Simulation summary

aqueous species Ni(C₁₀H₈N₂)(H₂O)₄²⁺, octahedral, triplet, ligand bound by 2 ring N; ligand, in any protonation state: 2,2′-bipyridine by ωB97M-V/SMD//B3LYP-D4 with no outer waters -> Ni–ligand Wiberg bond order (ring N donor) 0.23, Ni–O(water) Wiberg bond order 0.15
aqueous [Ni(C2H3N3)(H2O)5]²⁺, octahedral, triplet, ligand bound by 1 ring N, protonated at ring N; ligand, in any protonation state: 1,2,3-triazole by ωB97M-V/SMD//B3LYP-D4 with no outer waters (remark: a structure keeps a stray imaginary mode) -> Ni–ligand Wiberg bond order (ring N donor) 0.23, Ni–O(water) Wiberg bond order 0.16
[Ni(C₆H₄N₃)(H₂O)₅]⁺ dissolved in water, octahedral, triplet, ligand bound by 1 ring N; ligand, in any protonation state: benzotriazole by ωB97M-V/SMD//B3LYP-D4 with no outer waters -> Ni–ligand Wiberg bond order (ring N donor) 0.25, smallest Wiberg bond order among the Ni–OH2 bonds 0.15, WBI_max(Ni–OH₂) 0.16